{"formula": "wurtzite AlN", "sg": "P63mc", "case": "Mg on Al's site next to Si on Al's site, charge +1, C1 symmetry, atom: the defect's Si, with 4 N as neighbours", "xc": "r2SCAN meta-GGA", "on-site IFC along the stiffest principal axis (rest of the lattice fixed) [eV/Å²]": 34.9, "self-force constant along the middle principal axis with the rest of the lattice frozen [eV/Å²]": 30.9, "self-force constant along the softest principal axis with the rest of the lattice frozen [eV/Å²]": 29.1}